* RuIr in P4/mmm, +2.25% [001]/[110] shear strain: revPBE (remark: without LO-TO splitting) top optical phonon 174 cm-1